We ran r²SCAN ΔSCF on the Br_{Te} defect in zinc blende CdTe (charge +1, atom: Cd with 3 Te at 2.80 Å and 1 Br at 3.02 Å, 3.0 Å from the defect) (remark: such values missed their lab check, which had only other elements) and found that its Cd 3d XPS chemical shift relative to the defect-free host is 0.56 eV, its initial-state component of the cadmium 3d XPS chemical shift, referenced to the defect-free host is 0.47 eV and its core-hole screening component of the cadmium 3d XPS chemical shift vs. the defect-free crystal is 0.09 eV.
When Cd on Ga's site next to interstitial Li in wurtzite GaN (space group P63mc) (charge 0, atom: Cd with 4 N at 2.13 to 2.25 Å and 1 Li at 2.40 Å, part of the defect) is calculated with PBEsol ΔSCF on r²SCAN geometries (remark: such values missed their lab check, which had only other elements), the Cd 3d XPS chemical shift vs. Cd on the Ga site (q = -1) is 0.69 eV.